When F6GaLiMg (P42nm, no. 102) is calculated with r2SCAN, the V/N is 10.5 A^3/atom.
When Fe3Ge2V2 (R3m, no. 160) is calculated with r2SCAN, the G-modulus is 121 GPa, the tensile modulus is 309 GPa, the Poisson ratio is 0.27, the volumetric mass density is 7.99 g/cc, the incompressibility K is 227 GPa and the universal elastic anisotropy index is 0.02.
We ran r²SCAN+U on CuIrLa2O6 (P21/m, no. 11) and found that its 5d-projected electron count per La site in the occupied bands is 1.1, its normalized first moment of the occupied La 5d projected density of states about E_F is -4.04 eV, its 4f-projected electron count per La site in the occupied bands is 0.2, its normalized first moment of the occupied La 4f projected density of states about E_F is -2.95 eV, its 3d-projected electron count per Cu site in the occupied bands is 9.2 and its normalized first moment of the occupied Cu 3d projected density of states about E_F is -4.13 eV.
We ran r²SCAN+rVV10 on CdInAlCl6 (P312) and found that its electron density-of-states effective mass is 0.67 m_e, its N_c at room temperature is 1.4e+19 cm⁻³, its energy separation to the next conduction band is 0.62 eV, its hole effective mass m_h* is 0.79 m_e, its hole density-of-states effective mass is 1.3 m_e and its effective density of states in the valence band at room temperature is 3.6e+19 cm⁻³.
We ran r2SCAN on InPd4Pt2 (C2/m, no. 12) and found that its G-modulus is 57.4 GPa, its tensile modulus is 157 GPa, its Poisson ratio is 0.37, its volumetric mass density is 14.2 g/cc, its incompressibility K is 194 GPa and its universal elastic anisotropy index is 1.2.
When Ti2Ni9As (P4/mmm) is calculated with r2SCAN, the formation energy from the elements is -0.35 eV/atom.
We ran r²SCAN+U on GaO8V3Zn2 (R-3, no. 148) and found that its 3d-projected electron count per Zn site in the occupied bands is 9.9, its VBM-referenced center of mass of the occupied Zn 3d partial DOS is -5.84 eV, its 4s-projected electron count per Ga site in the occupied bands is 0.5, its VBM-referenced center of mass of the occupied Ga 4s partial DOS is -7.14 eV, its 4p-projected electron count per Ga site in the occupied bands is 0.7 and its VBM-referenced center of mass of the occupied Ga 4p partial DOS is -5.62 eV.
We ran r²SCAN+rVV10 on Cl6LiRb2Rh (P-3m1, no. 164) and found that its m_h (∥ ab) is 4.8 m_e and its hole effective mass along the c axis is 2.7 m_e.
When ordered Sr1.5Ca0.5LaTe3 (C2/m, no. 12) is calculated with r²SCAN+rVV10, the DOS at the Fermi level is 0.43 per eV per atom.
We ran r2SCAN on AgAu2In (Fm-3m, no. 225) and found that its formation energy from the elements is -0.14 eV/atom.
When AuLaZn2 (F-43m, no. 216) is calculated with r2SCAN, the lightness (L*) is 84, the CIELAB a* is 0.00, the yellowness (b*) is 21 and the chroma in the CIE L*a*b* colour space is 21.
When Au2Ba5O8 (I4/mmm, no. 139) is calculated with r²SCAN + SOC, the spin-orbit-induced spin splitting in the valence band is 0.00 meV, the valence-band spin-splitting constant is 0.00 eV Å, the spin splitting of the conduction band is 0.00 meV and the spin-splitting coefficient α_CB is 0.00 eV Å.
When CaF6RbZn (Imma, no. 74) is calculated with r2SCAN, the electron density-of-states effective mass is 11 m_e, the N_c at room temperature is 9.4e+20 cm⁻³, the hole effective mass m_h* is 2.9 m_e, the hole density-of-states effective mass is 3.5 m_e, the effective density of states in the valence band at room temperature is 1.6e+20 cm⁻³ and the ΔE to next VB (same spin) is 0.32 eV.
We ran r2SCAN on CaNO2Ta (P21/c, no. 14) and found that its formation energy from the elements is -2.62 eV/atom.
When Y6Mg23S (Fm-3m) is calculated with r2SCAN, the real part of the dielectric function at 633 nm is -12 and the absorptive part ε_2 of the complex permittivity for 633 nm light is 21.
We ran r2SCAN on As2FeRuTa2 (Pm, no. 6) and found that its electron density-of-states effective mass is 0.66 m_e, its N_c at room temperature is 1.4e+19 cm⁻³, its energy separation to the next conduction band is 0.00 eV, its hole effective mass m_h* is 0.89 m_e, its hole density-of-states effective mass is 1.2 m_e and its effective density of states in the valence band at room temperature is 3.2e+19 cm⁻³.
We ran r2SCAN on Ce2KN3 (P63/mmc, no. 194) and found that its average Bader volume per K atom is 20.6 Å3, its average Bader volume per Ce atom is 17.3 Å3 and its average Bader volume per N atom is 16.7 Å3.
We ran r2SCAN on NiPdY2 (P21/m, no. 11) and found that its free-carrier plasma energy without interband screening is 4.30 eV, its minimum principal-axis bare plasma energy ħω_p,min is 3.27 eV, its first (lowest) plasmon energy is 11.66 eV, its Q_LSP (−ε′/ε″) at 633 nm is 0.25, its total solar absorptance of an opaque surface is 41 % and its luminous transmittance of a 10 nm thick film is 28 %.
When TlPuBr4 (C2/m) is calculated with r²SCAN+rVV10, the hole effective mass along [010] is 22 m_e.
We ran r²SCAN+U on Ca2ScWO6 (P21/c) and found that its W spin moment magnitude (with SOC) is 0.42 Bohr magnetons and its total spin magnetization with SOC is 0.97 μB per formula unit.
We ran r²SCAN+rVV10 on Rb2S4TiV (Fddd, no. 70) and found that its electron effective mass along the a axis is 1.2 m_e, its electron effective mass along the b axis is 2.5 m_e and its m_e* along c is 11 m_e.
When MnO8P2Ra (C2/m, no. 12) is calculated with r²SCAN + SOC, the magnetocrystalline anisotropy energy per unit volume is 0.040 MJ/m³ and the magneto-crystalline anisotropy energy E_MCA is 0.040 meV per magnetic atom.
We ran r2SCAN on O6PtRu2 (P-3m1, no. 164) and found that its electron density-of-states effective mass is 2.2 m_e, its N_c at room temperature is 8.1e+19 cm⁻³, its energy separation to the next conduction band of the same spin is 0.09 eV, its hole effective mass m_h* is 2.3 m_e, its hole density-of-states effective mass is 4.2 m_e and its effective density of states in the valence band at room temperature is 2.1e+20 cm⁻³.
When I4LiO12Pd (P-1, no. 2) is calculated with r²SCAN+rVV10 shifted to the HSE06 gap, the n(0) is 2.21, the high-frequency dielectric constant ε_∞ is 4.89, the RI at 589 nm is 2.34, the Δn (long-wavelength limit) is 0.190, the birefringence at 589 nm is 0.222 and the energy at which direct absorption first reaches 1 per micrometre is 2.39 eV.